Computed values

CsLaCdTe3 in Cmcm | r2SCAN | minimum directional electron effective mass 0.32 mₑ | effective electron mass m_n* in the direction of largest mass 1.44 mₑ | electron DOS mass 0.57 mₑ | energy of the next band above the CBM at the same k-point, relative to the CBM 0.42 eV | minimum interband spacing to the next-higher band over near-edge electron states 0.13 eV | magnitude of the exchange splitting of the conduction band edge 0.00 eV